CsKPdICl$_3$ in Pm
functional: DFT-HSE06
average volume per atom: 37.1 Å³/atom

Pt3Se4Te2 in P3m1
functional: r2SCAN+D3(BJ)
average volume per atom: 21.9 Å³/atom

intermetallic HfZrMoRh in P4mm
functional: DFT-PBEsol
average volume per atom: 17.4 Å³/atom

RuRhPt4Al6 in I4/mmm
functional: HSE12
average volume per atom: 13.9 Å³/atom

KYIn$_2$I$_5$Cl in P1
functional: DFT-HSE06
average volume per atom: 45.7 Å³/atom

Pt$_3$S$_2$Se$_2$Te$_2$ in Cm
functional: DFT-PBEsol
average volume per atom: 20.6 Å³/atom

cadmium zinc oxide (CdZn$_3$O$_4$) in R3m, -1.6% (11$\bar{2}$0) biaxial strain
functional: DFT-PBEsol
average volume per atom: 12.5 Å³/atom

Cd4Zn2Se2TeS3 in P1
functional: PET-MAD-S 1.6 (machine-learned potential)
average volume per atom: 25.8 Å³/atom

GaB$_3$As$_3$Sb in P3m1
functional: SCAN
average volume per atom: 16.9 Å³/atom

AsSCl in P2$_1$/m
functional: HSE06+D3
average volume per atom: 24.2 Å³/atom

intermetallic Al$_3$Ru$_2$ in P$\bar{3}$m1
functional: DFT-PBEsol
average volume per atom: 15.2 Å³/atom

B5P2AsBi2 in C2
functional: r2SCAN+SOC
average volume per atom: 15.1 Å³/atom

Cd2Zn2Se3Te in R3m
functional: Stillinger-Weber (force field)
average volume per atom: 26.6 Å³/atom

RuNO2F6 in Cmmm, at 6 GPa
functional: r2SCAN+D3(BJ)
average volume per atom: 10.9 Å³/atom

Sc3In3Ga2N8 in P2/m, -2.4% biaxial strain in the (010) plane
functional: r2SCAN+D3(BJ)+SOC
average volume per atom: 10.9 Å³/atom

intermetallic ZrZnGa$_2$ in P4/mmm
functional: optB88-vdW
average volume per atom: 16.9 Å³/atom

titanium tantalum niobium germanide (Ti$_2$TaNbGe$_2$) in P$\bar{4}$m2
functional: DFT-r2SCAN
average volume per atom: 17.0 Å³/atom

chromium tungsten antimonide (Cr$_3$WSb$_8$) in P422, -3.6% (110) biaxial strain
functional: DFT-PBEsol
average volume per atom: 18.9 Å³/atom

Ga3BNP3 in Amm2
functional: PET-OMAD-S (machine-learned potential)
average volume per atom: 15.5 Å³/atom

intermetallic KAu in Fm$\bar{3}$m
functional: CHGNet 0.3.0 (machine-learned potential)
average volume per atom: 40.2 Å³/atom

Cd$_5$S$_2$Se$_3$ in Imm2
functional: Stillinger-Weber (force field)
average volume per atom: 26.5 Å³/atom

SnPt3Te8 in C2/m
functional: r2SCAN+D3(BJ)
average volume per atom: 26.5 Å³/atom

InGa$_2$AsNSb in P1
functional: SevenNet-l3i5 (machine-learned potential)
average volume per atom: 22.2 Å³/atom

Co2PtNi in I4/mmm, -3% biaxial strain in the (100) plane
functional: HISS
remark: doubtful: the run may have ended in a false, metastable or unconverged electronic or spin state
average volume per atom: 13.1 Å³/atom